First-principles data

r²SCAN on r²SCAN+rVV10 geometries gives a C atom (bonded to 2 H, C and Al, and to Ti of the surface) of intact adsorbed AlEt3 on bare TiN(100) (coverage 0.86 per nm²) a Bader effective charge of carbon in the ground state of -0.67 e.

DD-r²SCAN predicts that interstitial N in β-Ga2O3 (C2/m) (in its lowest form at each charge) (remark: not checked against measurements) has a transition level ε(0/-1) measured from the VBM of 3.51 eV, a pressure coefficient of the energy separation from the VBM up to the (0/-1) level of -9 meV/GPa and a pressure coefficient of E_C − ε(0/-1) of 54 meV/GPa.

rev-vdW-DF2 predicts that the breakdown of adsorbed Al(N(CH3)2)2Br into surface-bound Al(N(CH3)2)Br and N(CH3)2 fragments on the aluminum-terminated (110) face of Al3Ti (remark: this method missed its lab check) has an activation energy from the adsorbed reactant of 0.84 eV and an apparent activation barrier, referenced to the gas-phase reactant of -2.02 eV.

DD-PBE0 + transition-state theory with r²SCAN prefactors predicts that an O vacancy in amorphous In-Ga oxide (In:Ga = 1:2) (180-atom sample no. 3) (remark: a learned potential made the glass; not checked against measurements; the highest saddle's energy is only estimated) has a log10 of the defect diffusion coefficient in cm²/s at 100 °C, with the Fermi level at the CBM and trapping at charge 0 of -22.0, a log10 of the defect diffusion coefficient in cm²/s at 200 °C, with the Fermi level at the CBM and trapping at charge 0 of -17.3, a log10 of the defect diffusion coefficient in cm²/s at 300 °C, with the Fermi level at the CBM and trapping at charge 0 of -14.2 and a log10 of the defect diffusion coefficient in cm²/s at 400 °C, with the Fermi level at the CBM and trapping at charge 0 of -12.1.

r²SCAN with semicore states predicts that an O atom (bonded to 2 In and 1 Ga at 1.83 to 2.24 Å) in a-InGaZnO4 cooled at a rate of 3 × 10¹² K/s (defect-free, melt-quenched sample 1) (remark: such values missed their lab check; a learned potential made the glass) has a NQCC C_Q for ¹⁷O of 5.00 MHz.

HSE06+rVV10 on r²SCAN+rVV10 geometries predicts that one Pt atom on defective free-standing monolayer 1H-MoS2 (a single V_S in the upper face) under 2% biaxial tension (remark: the same calculation in r2SCAN+rVV10 missed its lab check) has an E_ads at the most favorable site, referenced to the isolated atom, positive for binding of 5.90 eV, an energy at the penetration transition state, referenced to the free atom of -1.55 eV, an energy of the most strongly bound site measured from the adatom state on the pristine sheet of -2.87 eV and a transition-state energy for passing through the sheet, relative to an adatom on the pristine sheet of 1.47 eV.

PBE0-D3(BJ)//ωB97X-D3(BJ) gives the gas-phase dissociative ionization e⁻ + LuO → Lu + O⁺ + 2 e⁻ (remark: not checked against measurements; includes a large, rough spin-orbit shift; an atom's spin-orbit lowering may be too small) a thermodynamic threshold (T = 0 K) of 20.54 eV.

r²SCAN with half a core hole predicts that an O atom (neighbours Zn at 1.86 Å (which has 3 O), Ga at 1.89 Å (4 O), Zn at 1.95 Å (3 O), Zn at 2.17 Å (3 O); 2.7 Å from the defect) at an O vacancy (charge 0; the missing O was bonded to 1 Ga and 2 Zn; nearest metals Zn at 1.6 Å, Ga at 1.6 Å, Zn at 2.2 Å, Zn at 2.6 Å and Ga at 3.3 Å) in amorphous In-Ga-Zn-O (In:Ga:Zn = 1:3:6) (1 eV smearing, energy calibration from the experimental ZnO peak position) (remark: such values missed their lab check; a learned potential made the glass) has an O K-edge absorption threshold (taken at a cross-section of 0.25 Mb) of 532.41 eV, an intensity-weighted mean energy of the O K-edge absorption (528–548 eV) of 539.34 eV, a position of the 1st of 4 absorption peaks at the O K edge of 534.9 eV, a hν at the 2nd of 4 O K-edge absorption maxima of 537.3 eV, an oxygen K-edge NEXAFS peak position (3rd peak out of 4) of 539.0 eV and an E_peak (O K-edge XAS, peak 4 of 4) of 543.6 eV.

r²SCAN gives an O atom (neighbours Ga at 1.85 Å (which has 4 O), Zn at 1.94 Å (4 O), Zn at 2.04 Å (4 O), In at 2.39 Å (4 O); 2.77 Å from the defect) at an O vacancy (charge +1; the missing O was bonded to 2 In, 1 Ga and 1 Zn; nearest metals Zn at 1.6 Å, In at 1.9 Å, In at 2.4 Å, Ga at 2.6 Å and Ga at 3.7 Å) in amorphous In-Ga-Zn oxide (In:Ga:Zn = 2:3:1) (remark: a learned potential made the glass; it may ionize in a larger cell; this form is never the stable one in HSE06) a s contribution to the local spin moment in the PAW sphere of 0.011 electrons and an atomic p spin population (PAW sphere) of 0.053 electrons.

r²SCAN on HSE06 geometries gives a substitutional magnesium impurity at the silicon site complexed with a substitutional nitrogen impurity at the oxygen site in alpha-quartz SiO2 (+2 charge state, S = 1/2, symmetry close to C1) a total magnesium spin population of 0.01 electrons, a total nitrogen spin population of 0.76 electrons, a total oxygen spin population of 0.20 electrons and a total silicon spin population of 0.03 electrons.

transition-state theory on optB88-vdW//r²SCAN+rVV10 predicts that (cyclopentadienyl)tris(dimethylamido)hafnium adsorbed on a full inhibitor layer of acetic acid (bound by AcOH → C2H3O2* + ½ H2; 6.7 per nm²), less one molecule per cell, on clean Cu(111) (supercell area of 1.48 nm²) (remark: not checked against measurements; with estimated vibrations) has an Arrhenius E_a for molecular desorption at 250 °C of 0.75 eV, a log10 of the molecular desorption rate constant in s⁻¹ at 150 °C of 10.1, a log10 of the molecular desorption rate constant in s⁻¹ at 250 °C of 11.9 and a log10 of the molecular desorption rate constant in s⁻¹ at 350 °C of 13.0.

rev-vdW-DF2 gives SiN adsorbed on Si-terminated C54-TiSi2(111) a shortest interfacial N–Si bond, adsorbate N to surface Si of 1.77 Å, a shortest interfacial N–Ti bond, adsorbate N to surface Ti of 2.10 Å, a nearest-neighbor distance from adsorbate Si to surface Si of 2.55 Å, a shortest interfacial Si–Ti bond, adsorbate Si to surface Ti of 2.77 Å and an intramolecular N–Si bond length of the adsorbed species of 1.80 Å.

LDA gives the polar Pca2₁ phase of ZrO2 with 18.8 cat.% Fe and compensating vacancies on 4.69% of O sites (0 GPa, Zr26Fe6O61 quasirandom supercell, single configuration) (remark: not checked against measurements) a unit-cell parameter a of 5.180 Å, a unit-cell parameter b of 4.981 Å and a unit-cell parameter c of 5.017 Å.

HSE06 predicts that Sb on Zn's site in ZnTe (F-43m) has a nearest-neighbor Sb-Zn distance (charge state -1) of 2.61 Å, a magnitude of the Sb displacement from its lattice site for defect charge -1 of 1.02 Å, a nearest-neighbor Sb-Zn distance (charge state -2) of 2.61 Å and a magnitude of the Sb displacement from its lattice site for defect charge -2 of 1.50 Å.

GGA-PBEsol predicts that the hcp Ru(0001) / Pnma Rh2Si(010) junction (listed from the bottom up, matched at 12:2 surface cells, strained by up to 2.4%, each crystal's close-packed rows turned from the last one's by 3°) (remark: the same calculation in r2SCAN missed its lab check; an idealized interface) has a W_adh, Rh2Si on Ru of 4.45 J/m2.

rev-vdW-DF2 gives BH2Cl(ads) → BHCl(ads) + H(ads) on the Mo(111) surface (remark: this method missed its lab check; the barrier may be far too high, as the path may not begin at the reactant's lowest pose; a reactant or product has no intact minimum; further bonds break past the saddle) an activation energy from the adsorbed reactant of 0.41 eV and an apparent activation barrier, referenced to the gas-phase reactant of -2.15 eV.

r²SCAN predicts that 4H-SiC (P63mc) with As on 2.78% of the Si sites (1.3×10²¹ cm⁻³) (periodic array of neutral dopants, site beside 4 C (quasi-cubic), at the undoped r2SCAN lattice, site symmetry 3m, no spin-orbit coupling) (remark: the same calculation in HSE06 missed its lab check; another form is close in energy, and other methods may prefer it) has a Fermi level relative to the valence band maximum of 2.922 eV, an optical (conductivity) effective mass of electrons of 0.458 mₑ and an unscreened free-carrier plasma energy of 2.01 eV.

ωB97M-V//ωB97X-D3(BJ) predicts that dissociative electron attachment to gas-phase IF5 yielding F⁻ and IF4 (remark: not checked against measurements) has a thermodynamic threshold (T = 0 K) of 0.42 eV.

r²SCAN+rVV10 predicts that one Co atom on a free-standing octahedral (1T) HfSe2 monolayer missing one Se atom from the upper face and a nearest Se atom from the lower face (remark: not checked against measurements; the empty opening is metastable; leaving the opening costs more) has a trans-sheet penetration energy barrier measured from the as-landed position of 1.33 eV.

RPBE on rescaled r²SCAN geometries gives a free-standing 0.67 nm thick (110) film of W (Im-3m) (3 atomic layers, 300 K, current along [1-1-1]) (remark: not checked against measurements) a ballistic conductance normalised to width of 12.1 G₀/nm, a ballistic conductance per unit area of 1.38 ×10¹⁵ S/m², a Sharvin conductance per unit area relative to the bulk value of 1.60 and a bulk-normalized conductivity (CRTA, same τ as bulk) of 1.20.

HSE06 gives a substitutional magnesium impurity at the indium site in wurtzite InN (q = -1) an on-site force constant of Mg along the softest direction of 9.5 eV/Å², an on-site force constant of Mg along the intermediate principal axis of 10.1 eV/Å² and an on-site force constant of Mg along the stiffest direction of 10.1 eV/Å².

r²SCAN predicts that substitutional boron complexed with a silicon vacancy in diamond cubic Si (charge -1, C3v symmetry, local vibrational mode: the only one, 2-fold degenerate) (remark: the ground state's spin is unsure) has a KE(defect B)/KE(mode) of 0.78, a fraction of the mode's kinetic energy on a Si atom 2.03 Å from the defect's B atom (largest fraction among 3 such atoms) of 0.07, a fraction of the mode's kinetic energy on a Si atom 2.03 Å from the defect's B atom (2nd largest fraction among 3 such atoms) of 0.07 and a 3rd largest fractional contribution to the mode kinetic energy among the 3 Si neighbors 2.03 Å away from the B of the defect of 0.07.

PBEsol on rescaled r²SCAN geometries (VASP) predicts that Sn substituting for As at an intrinsic stacking fault (ISF) on (111) in cubic GaAs (F-43m, No. 216) (charge state -1, relative to its bulk site on the lower-energy side of the polar fault) (remark: not checked against measurements; uncertain by about 0.005 eV from the potential step across the fault) has a site energy at 0.4 Å from the fault center toward the anion face (hexagonal stacking) of -0.009 eV and an E_site at d = 2.9 Å from the fault center (cation-face side, hexagonal layer) of -0.009 eV.

LDA gives wurtzite Al0.75Sc0.25N with O on 6.25% of the anion sites and compensating vacancies on 2.08% of the cation sites (stress-free, one quasi-random Al35Sc12N45O3 cell) a longitudinal bulk acoustic wave velocity along the c axis, open circuit of 9.10 km s⁻¹.

PBE0-D3(BJ)//ωB97X-D3(BJ) gives dissociative electron attachment to gas-phase ScH2(NH2) yielding H⁻ and ScH(NH2) (remark: not checked against measurements) a thermodynamic threshold (T = 0 K) of 2.39 eV.

B2GP-PLYP-D3(BJ)//ωB97X-D3(BJ) gives the gas-phase dissociative electron attachment e⁻ + BCl(OMe) → BCl⁻ + OCH3 (remark: not checked against measurements) a thermodynamic threshold (T = 0 K) of 4.31 eV.

HSE06 on r²SCAN geometries predicts that an extra Ga atom in amorphous SiO2 of ordinary density, built by bond switching (charge +2, Fermi level at mid-gap, mean over cells' lowest sites) (remark: not checked against measurements; the glass is a bond-switching model) has a solution energy relative to an isolated Ga atom of 0.92 eV.

DD-PBE0 on HSE06 geometries predicts that a silicon-on-hafnium antisite defect in tetragonal HfSiO4 (I4_1/amd, No. 141) (charge -1, spin 1/2, about C1 symmetry, nucleus: O with 2 Si at 1.65 to 1.75 Å and 1 Hf at 2.35 Å, 1.75 Å from the atom with the most spin) has an a_iso(¹⁷O) of -78.4 MHz, a ¹⁷O dipolar hyperfine coupling T (A∥ = a_iso + 2T) of -7.70 MHz, a C_Q(¹⁷O) of -5.03 MHz and a net spin within the atom's Voronoi cell of 0.049 electrons.

r²SCAN+rVV10 gives free-standing pristine monolayer GaS a vacuum-referenced HOMO energy of -6.58 eV and a lowest unoccupied level relative to vacuum of -3.68 eV.

HISS gives H_i defect in amorphous In-Ga-Zn oxide, cation ratio In:Ga:Zn = 1:2:1 (mean over sites, Fermi level at the conduction band minimum, against ½H2) (remark: a learned potential made the glass; not checked against measurements) a formation energy in charge state +1 of -0.14 eV and a formation energy E_form at net charge -1, using only hydride-type structures at net charge -1 of 0.47 eV.

RPBE//r²SCAN+rVV10 gives Ir(111) + 3.9 N/nm² (adsorbed on the bare surface) (cell area 0.76 nm²) (remark: r2SCAN+rVV10 missed its lab check on level shifts) a WF of 5.57 eV and a work function change relative to the unmodified surface of 0.21 eV.

B2GP-PLYP-D3(BJ)//ωB97X-D3(BJ) predicts that gaseous Ni(EtCp)2 (name: bis(ethylcyclopentadienyl)nickel) (remark: not checked against measurements) has an EA_v of 0.61 eV, an electron affinity (adiabatic, anion rearranged) of 1.21 eV and a vertical detachment energy of the isomerized anion of 2.29 eV.